First-principles data

PET-MAD-S 1.6 (machine-learned potential) gives AuNi$_{2}$Sn in Cmcm, No. 63 (-1.2% axial strain in the [100] direction) an atomic volume of 14.4 Å³ per atom.
PET-OMAD-S+D3(BJ) (machine-learned potential) gives P2Te3 in Pnma an atomic volume of 23.7 Å³ per atom.